DFT results

bare CoSi$_2$(111) with the surface stacking sequence Si/Co/Si, reaction C4H9S* → C4H8 + SH* at a full inhibitor layer of butanethiol (bound by BuSH → C4H9S* + H*; 3.6 per nm²), 1.10 nm² cell by transition-state theory on rev-vdW-DF2//r2SCAN+rVV10 (remark: r2SCAN+rVV10 missed its lab check on layers' densities and losses; a higher saddle may lie on the way; a structure isn't fully relaxed) => log10 of the forward rate coefficient in s⁻¹ at 250 °C 0.5
non-crystalline HfO$_2$ with 6.7 surface OH groups per square nanometer, reaction C4H11O3Si* + H* → C4H10 + H2O3Si* at a full inhibitor layer of butyltrihydroxysilane (bound by Si(nBu)(OH)3 + OH* → SiC4H11O3* + H2O; 4.2 per nm²), 1.19 nm² cell by transition-state theory on HSE06-D3(BJ)//r2SCAN+rVV10 (remark: r2SCAN+rVV10 missed its lab check on layers' densities and losses; a higher saddle may lie on the way; one patch of a glass that a learned potential made; other bonds change too; with estimated vibrations) => log10 of the forward rate coefficient in s⁻¹ at 250 °C -15.7
non-crystalline SiO$_2$ with 4.1 surface OH groups per square nanometer, reaction C6H6O3P* + H* → C6H6 + HO3P* at a full inhibitor layer of phenylphosphonic acid (bound by PhPO3H2 + OH* → PC6H6O3* + H2O; 3.4 per nm²), 1.45 nm² cell by transition-state theory on optB88-vdW//r2SCAN+rVV10 (remark: r2SCAN+rVV10 missed its lab check on layers' densities and losses; one patch of a glass that a learned potential made; other bonds change too; the slab has a lower form; with estimated vibrations) => log10 of the forward rate coefficient in s⁻¹ at 250 °C -15.6
disordered RuO$_2$ layer on Ru(0001), with 3.8 OH per nm² (a model of ruthenium's native oxide), reaction C4H9S* → C4H9* + S* at a full inhibitor layer of butanethiol (bound by BuSH + OH* → C4H9S* + H2O; 3.8 per nm²), 1.57 nm² cell by transition-state theory on optB88-vdW//r2SCAN+rVV10 (remark: r2SCAN+rVV10 missed its lab check on layers' densities and losses; its electronic state is in doubt; one patch of a glass that a learned potential made; with estimated vibrations) => log10 of the forward rate coefficient in s⁻¹ at 250 °C 1.0
clean (100) surface of TiN, reaction C4H10N* → C4H8 + NH2* at a full inhibitor layer of butylamine (bound by BuNH2 → C4H10N* + ½ H2; 5.6 per nm²), 1.78 nm² cell by transition-state theory on optB88-vdW//r2SCAN+rVV10 (remark: r2SCAN+rVV10 missed its lab check on layers' densities and losses; with estimated vibrations) => log10 of the forward rate coefficient in s⁻¹ at 250 °C -10.0
clean (111) facet of Pt, reaction C2H3O2* → C2H2O + HO* at a full inhibitor layer of acetic acid (bound by AcOH → C2H3O2* + ½ H2; 7.2 per nm²), 1.67 nm² cell by transition-state theory on optB88-vdW//r2SCAN+rVV10 (remark: r2SCAN+rVV10 missed its lab check on layers' densities and losses; a higher saddle may lie on the way; the saddle may be that of another motion; with estimated vibrations) => log10 of the forward rate coefficient in s⁻¹ at 250 °C -17.7
a-WO$_3$ with 4.1 OH/nm² (W native oxide model), reaction C5H13O2Si* + H* → C3H8 + C2H6O2Si* at a full inhibitor layer of trimethoxy(propyl)silane (bound by Si(nPr)(OMe)3 + H* → SiC5H13O2* + CH4O; 2.0 per nm²), 1.46 nm² cell by transition-state theory on HSE06-D3(BJ)//r2SCAN+rVV10 (remark: r2SCAN+rVV10 missed its lab check on layers' densities and losses; a higher saddle may lie on the way; a lower path may exist; one patch of a glass that a learned potential made; with estimated vibrations) => log10 of the forward rate coefficient in s⁻¹ at 250 °C -8.6
clean (0001) facet of Co, reaction C2H5O* → C2H5* + O* at a full inhibitor layer of ethanol (bound by EtOH → C2H5O* + ½ H2; 5.4 per nm²), 1.47 nm² cell by transition-state theory on optB88-vdW//r2SCAN+rVV10 (remark: r2SCAN+rVV10 missed its lab check on layers' densities and losses; with estimated vibrations) => log10 of the forward rate coefficient in s⁻¹ at 250 °C 1.2